crystal	case	method	remark	result
splitting of Si2H6* into 2 SiH3* on the ruthenium (0001) facet bearing an acetylacetonate (acac) adlayer of 2.5 ligands per nm²	1.59 nm² cell, acac: acetylacetonate	harmonic transition-state theory on optB88-vdW//rev-vdW-DF2	the same calculation in rev-vdW-DF2 missed its lab check on clean surfaces' barriers; an adsorbate has partly split; an adsorbed state may be short-lived; it may split as it lands	log10 of the forward rate constant in s⁻¹ (200 °C) 8.0; log10 of the forward rate constant in s⁻¹ (300 °C) 8.9; log10 of the forward rate constant in s⁻¹ (400 °C) 9.5
elementary step H2O* → OH* + H* on EtCp-covered Rh(211) (1.7 EtCp nm⁻²)	slab area 1.78 × 10⁻¹⁴ cm² per cell	harmonic transition-state theory on optB88-vdW//rev-vdW-DF2	the same calculation in rev-vdW-DF2 missed its lab check on clean surfaces' barriers	log10 of the forward rate constant in s⁻¹ (200 °C) 6.3; log10 of the forward rate constant in s⁻¹ (300 °C) 7.4; log10 of the forward rate constant in s⁻¹ (400 °C) 8.1; log10 of the backward rate constant in s⁻¹ (300 °C, per site at unit coverages) 3.5
reaction Ir(EtCp)(chd)* + H* → Ir(chd)* + EtCpH* on Ir(211)	EtCpH: 1-ethylcyclopentadiene, chd: 1,3-cyclohexadiene	harmonic transition-state theory on r2SCAN+rVV10//rev-vdW-DF2	the same calculation in rev-vdW-DF2 missed its lab check on barriers; an adsorbate's ring lies on the surface, and has nearly left its metal; close to its periodic image, so may depend on the cell's size; a lower path, on which other bonds change too, may exist; a much lower path may exist; only an estimate, as no saddle converged	log10 of the forward rate constant in s⁻¹ (200 °C, per site at unit coverages) -11.4; log10 of the forward rate constant in s⁻¹ (300 °C, per site at unit coverages) -6.9; log10 of the forward rate constant in s⁻¹ (400 °C, per site at unit coverages) -3.8
SiH4(ads) → SiH3(ads) + H(ads) on Mo(110) at an I precoverage of 6.2 nm⁻²	slab area 1.12 × 10⁻¹⁴ cm² per cell	harmonic transition-state theory on rev-vdW-DF2	this method missed its lab check on clean surfaces' barriers; the layer rearranges into a higher form than its reference, and a lower one may exist; it may split as it lands; the saddle is mainly another motion than the bond's breaking	log10 of the forward rate constant in s⁻¹ (200 °C) 11.7; log10 of the forward rate constant in s⁻¹ (300 °C) 12.2; log10 of the forward rate constant in s⁻¹ (400 °C) 12.5